First-principles data

| Formula | Symmetry | Functional | ΔEf [eV per atom] |
|---|---|---|---|
| cubic YPd₁₂B₄ | Im-3 | r2SCAN meta-GGA | -0.38 |
| rhombohedral Ti₃Ru₄In | R-3m | r2SCAN meta-GGA | -0.66 |